The reaction Si-H* + MoCl5 → Si-MoCl4* + HCl on (101) face of α-cristobalite (SiO$_2$) bearing 4.9 silicon–hydrogen bonds per square nanometer (simulation cell cross-section 1.63 nm²) was studied in HSE06-D3(BJ)//r2SCAN+rVV10 (remark: r2SCAN+rVV10 missed its lab check on barriers), where its activation barrier (from the adsorbed state) equals 1.18 eV and its transition-state energy (relative to the separated reactants) equals 0.54 eV.